compound & system & functional & remark & IIR per cell (E ⊥ surface) [km/mol] \\
\hline
Q³ α-cristobalite SiO2(101) surface (4.9 SiOH nm⁻²) & band of the Si-O stretch of OH bonded to Si (mixed with the symmetric N-C stretch of CH3 bonded to N; the higher in wavenumber of 2 such; 2 modes per cell) at the reacting site after the step O-H* + Mo(NMe2)4 → O-Mo(NMe2)3* + HNMe2, 1.6 nm² surface cell & DFT-PBEsol & not checked against measurements; the product may have lower forms & 120 \\